When AlGa4In in C2/m is calculated with PBEsol, the shortest distance between two atoms is 2.613 Å.
We ran HSE06 on Ba2PSbSn in P2_1/m and found that its shortest distance between two atoms is 2.563 Å.
We ran r2SCAN on GeSe6Sn5 in C2/m and found that its shortest distance between two atoms is 2.877 Å.
We ran r2SCAN on S5Sc5Si in C2/m and found that its shortest distance between two atoms is 2.552 Å.